At the PBEsol level, Va<sub>Sc</sub>[0] in Cu1 Pd1 Sc2 in P4/mmm, No. 123 (32 atoms per supercell) shows a density of states within about 0.4 eV of the Fermi level of 0.737 states/eV per atom.

At the vdW-DF-cx level, a neutral Sn vacancy (next to 6 Sn and 6 Ti) in TiNbCSn in P-6m2 (32-atom cell) shows a density of states within about 0.4 eV of the Fermi level of 0.602 states/eV per atom.

At the HSE06 level, a neutral Sn-on-In antisite in InSn2Se4 in I-42d (28-atom cell) shows a density of states within about 0.4 eV of the Fermi level of 0.271 states/eV per atom.

According to mTASK, Al2 Nb1 Pd9 in P4/mmm, No. 123 has a density of states within about 0.4 eV of the Fermi level of 0.404 states/eV per atom.

According to LDA, Cd<sub>Cu</sub> in infinite-layer CaCuO<sub>2</sub> (1 out of 8) has a density of states within about 0.4 eV of the Fermi level of 0.166 states/eV per atom.

According to PBEsol, Mg8Au3Sn2 in Cmmm has a density of states within about 0.4 eV of the Fermi level of 0.314 states/eV per atom, a shear modulus (Hill average) of 26.26 GPa, a Young's modulus (Hill average) of 68.00 GPa, a Poisson's ratio (Hill average) of 0.295, a longitudinal speed of sound in a polycrystal of 3.904 km/s and a transverse speed of sound in a polycrystal of 2.106 km/s.

According to r2SCAN+SOC, a neutral Si vacancy in YPd2Si in P63/mmc (32-atom cell) has a density of states within about 0.4 eV of the Fermi level of 0.506 states/eV per atom.

According to rVV10, Fe substituting for Mo (site 2 of 2) in ZrMo2ReS8 in Pmm2 (1 in 4) has a density of states within about 0.4 eV of the Fermi level of 0.420 states/eV per atom.

At the PBEsol level, Co1 Ni1 Sn1 Y2 in Pm, No. 6 shows a density of states within about 0.4 eV of the Fermi level of 0.848 states/eV per atom and an energy of mixing from Y2Ni2Sn and Y2Co2Sn in the Cmmm structure of 17.17 meV/atom.

At the BEEF-vdW level, Va<sub>C</sub>[0] in C2 Nb1 V2 in R-3m, No. 166 (35 atoms per supercell) shows a density of states within about 0.4 eV of the Fermi level of 0.544 states/eV per atom.

According to optB88-vdW, CaSn2P2 in R-3m has a density of states within about 0.4 eV of the Fermi level of 0.118 states/eV per atom.

At the r²SCAN level, Mn2SiGe3 in Amm2 (remark: not the ground state; doubtful: the cell isn't fully relaxed) shows a density of states within about 0.4 eV of the Fermi level of 0.415 states/eV per atom, a spin polarisation near the Fermi level of -0.58 %, a highest zone-centre vibration of the computed cell of 351.6 cm⁻¹, a largest spin moment on one atom of 1.906 μB, an orbital moment of the most magnetic element of 0.015 μB and an energy of mixing from MnSi2 and MnGe2 in the I4/mmm structure of 84.22 meV/atom.